DFT results

| crystal | space group | system | method | remark | result |
|---|---|---|---|---|---|
| alpha-GaN | - | nearest-neighbor Mg<sub>Ga</sub>–Ca<sub>Ga</sub> pair, charge -1, spin 1/2, about Cs symmetry | r2SCAN on HSE06 geometries | - | N↑ − N↓ summed over all Ca atoms 0.04 electrons; N↑ − N↓ summed over all Ga atoms -0.02 electrons; N↑ − N↓ summed over all Mg atoms 0.00 electrons; N↑ − N↓ summed over all N atoms 0.97 electrons |
| monoclinic HfO2 | P21/c | Ca on Hf's site next to interstitial Li, charge 0, spin 1/2, about C1 symmetry | r2SCAN on HSE06 geometries | this charge is never the stable one | N↑ − N↓ summed over all Ca atoms 0.01 electrons; N↑ − N↓ summed over all Hf atoms -0.04 electrons; N↑ − N↓ summed over all Li atoms 0.00 electrons; N↑ − N↓ summed over all O atoms 1.03 electrons |